With BEEF-vdW against the same structure, we obtain for AlGeSbO6 [P312] (compare: structure) an energy in BEEF-vdW above the lower structure in its try's report of 56 meV per atom.
With BEEF-vdW against the same structure, we obtain for NaAlSi3O8 [P-4] (compare: structure) an energy in BEEF-vdW above the lower structure in its try's report of 31 meV per atom.
With BEEF-vdW against the same structure, we obtain for B2 ruthenium monosilicide (compare: structure) an energy in BEEF-vdW above the lower structure in its try's report of -1 meV per atom.
Calculations on caesium lead iodide (CsPbI3) [Cmcm] (compare: structure) with BEEF-vdW against the same structure (remark: relaxed again to a b axis 6% longer than its try's) yield an energy in BEEF-vdW above the lower structure in its try's report of 14 meV per atom.